Computed values

According to r²SCAN+rVV10, cubic GeTe(110) on ScPO$_{4}$(100) has a work of interfacial separation of 0.543 J m⁻², a shortest nearest-neighbor distance across the interface of 2.26 angstrom and an interface dipole potential of -0.0917 eV.
According to r²SCAN+rVV10, Ta$_{2}$AlC(0001) on YB$_{12}$(111) has a work of interfacial separation of 8.23 J m⁻², a shortest nearest-neighbor distance across the interface of 2.44 angstrom and a ΔΦ (Ta$_{2}$AlC relative to YB$_{12}$) of -0.747 eV.